Calculated properties

K3Tl3HgBr8 (R-3m) by r²SCAN+rVV10 => field gradient Vzz (Hg) -0.33 ×10²¹ V/m², field gradient's asymmetry (Hg) 0.00, quadrupole coupling size (Hg) 3.11 MHz, highest NQR line (Hg) 1.55 MHz
Cs3Tm2BiTe6 (C2/m) by r²SCAN+rVV10 (remark: 4f levels left out) => calculated band gap with spin-orbit coupling 1.56 eV, calculated least direct gap with spin-orbit coupling 1.61 eV